Computed values

crystal, symmetry, case, functional, result
HfZr2NbO8, P-4m2, -, PET-OMAD-S (machine-learned potential), volume 11 Å³/atom
AlB2P3, P3m1, -1% uniaxial strain along [0001], DFT (PBE), "hole mass (harmonic mean over directions) 0.367 m_e; energy relative to the unstrained cell 1.394 meV/atom; uniaxial stress, positive in tension -3.035 GPa"
Mg2Cd4BeSe7, No. 160, -, DFT (PBEsol), mean electron effective mass 0.11 m_e
4H-carborundum, -, -1% uniaxial strain along [11-20], Tersoff (force field), lowest optical phonon at the zone centre (negative if imaginary) 215.6 cm⁻¹